| compound | symmetry | method | result |
|---|---|---|---|
| tetragonal Th4N4I3Br | I4mm | r2SCAN | calculated smallest direct gap 3.231 eV |
| Al5NAs4 | Imm2 | PET-OMat-S (machine-learned potential) | bulk modulus 76 GPa |